Computed values

At the r²SCAN with HSE06 band edges level, the InBi/4H-SiC(000-1) interface (remark: this method failed its lab check) shows an E<sub>c</sub> − E<sub>F</sub> at the interface of 2.40 eV and an E<sub>F</sub> − E<sub>v</sub> at the interface of 0.74 eV.

At the DFT (r2SCAN) level, crystalline Ti3Al on amorphous ZrO2 with 2 O/nm² between them (remark: a learned potential made the glass; this method failed its lab check) shows a WF_eff of 3.645 eV.

According to r²SCAN+rVV10 with HSE06 band edges, MgSe(100) on SiO<sub>2</sub>(101) (P4<sub>3</sub>2<sub>1</sub>2) has a valence band offset (MgSe relative to SiO<sub>2</sub>) of 2.92 eV and a conduction band offset (MgSe relative to SiO<sub>2</sub>) of -2.13 eV.

At the r²SCAN+rVV10 level, the TmTl(100)/monoclinic BiVO<sub>4</sub>(010) interface shows a smallest cross-interface atomic separation of 2.12 angstrom and a dipole-induced potential shift at the interface of -1.51 eV.

According to hybrid DFT (HSE06), silicon substitution for gallium at the NiAl(001)/GaAs(001) interface (1.56×10¹⁴ per cm²) (remark: the reference site may not be converged; a lone dopant may differ; an idealized interface; the same calculation in r2SCAN failed its lab check on Si and Ge) has a segregation energy E<sub>seg</sub> from the GaAs interior of -0.86 eV.

According to DFT (r2SCAN), VPt2 on GaN(000-1) has an energy per unit interface area of 1.66 J m⁻².

At the r²SCAN+rVV10 with HSE06 band edges level, RbLuSe<sub>2</sub>(10-14) on tetragonal GeO<sub>2</sub>(100) shows a valence band offset (RbLuSe<sub>2</sub> relative to GeO<sub>2</sub>) of 3.31 eV and a conduction band offset (RbLuSe<sub>2</sub> relative to GeO<sub>2</sub>) of 2.21 eV.

According to r²SCAN+rVV10 with HSE06 band edges, a film of Os(0001) on HfGeO<sub>4</sub>(001) has an E<sub>c</sub> − E<sub>F</sub> at the interface of 2.17 eV.

At the HSE06 with r²SCAN's spin-orbit shift level, a MgPSe<sub>3</sub>/InSe van der Waals heterostructure shows a computed band gap of InSe of 2.388 eV and a computed band gap of MgPSe<sub>3</sub> of 3.039 eV.

According to r²SCAN+rVV10, Pna21 ZnSiN2(100) on Pnma Ca2Sn(101) has an ideal work of separation of 2.04 J m⁻², a smallest cross-interface atomic separation of 2.29 angstrom and a dipole-induced potential shift at the interface of 1.47 eV.

At the r²SCAN+rVV10 level, Ru(0001) on MoO3(100) (molybdite structure) (remark: this method failed a lab check: a work of adhesion's change between two substrates) shows an ideal work of separation of 1.31 J m⁻², a min(W<sub>sep</sub>, 2γ_metal) of 1.31 J m⁻² and an angle of contact of 126 degrees.

According to HSE06+SOC, Si0.6875Ge0.21875Sn0.09375/Si0.40625Ge0.59375 on Si0.5Ge0.5(110) has a conduction band offset (Si<sub>0.40625</sub>Ge<sub>0.59375</sub> relative to Si<sub>0.6875</sub>Ge<sub>0.21875</sub>Sn<sub>0.09375</sub>) of 0.186 eV, a valence band offset (Si<sub>0.6875</sub>Ge<sub>0.21875</sub>Sn<sub>0.09375</sub> relative to Si<sub>0.40625</sub>Ge<sub>0.59375</sub>) of -0.043 eV, a computed band gap of Si<sub>0.6875</sub>Ge<sub>0.21875</sub>Sn<sub>0.09375</sub> of 0.782 eV and a computed band gap of Si<sub>0.40625</sub>Ge<sub>0.59375</sub> of 0.925 eV.

According to r²SCAN+rVV10 with HSE06 band edges, Mg<sub>2</sub>PN<sub>3</sub>(100) on Bi<sub>2</sub>MoO<sub>6</sub>(120) has a valence band offset (Mg<sub>2</sub>PN<sub>3</sub> relative to Bi<sub>2</sub>MoO<sub>6</sub>) of 1.44 eV and a conduction band offset (Mg<sub>2</sub>PN<sub>3</sub> relative to Bi<sub>2</sub>MoO<sub>6</sub>) of 3.54 eV.

At the r²SCAN+rVV10 with HSE06 band edges level, the HfTe<sub>2</sub>–1L PtSe<sub>2</sub> interface (remark: this method failed a lab check: a barrier's change between two contacts, against spectra) shows an E<sub>c</sub> − E<sub>F</sub> at the interface of 0.794 eV and an E<sub>F</sub> − E<sub>v</sub> at the interface of 0.947 eV.

At the r²SCAN+rVV10 with HSE06 band edges level, In<sub>2</sub>Ge<sub>2</sub>O<sub>7</sub>(010) covered by TaSi<sub>2</sub>(10-10) (remark: this method failed a lab check: a barrier's change between two metals on one substrate) shows an E<sub>c</sub> − E<sub>F</sub> at the interface of 0.02 eV and an E<sub>F</sub> − E<sub>v</sub> at the interface of 3.86 eV.

According to r²SCAN+rVV10, the CuS<sub>2</sub>(100)/Ag<sub>2</sub>O<sub>3</sub>(010) interface has a smallest cross-interface atomic separation of 1.48 angstrom and a dipole-induced potential shift at the interface of -1.04 eV.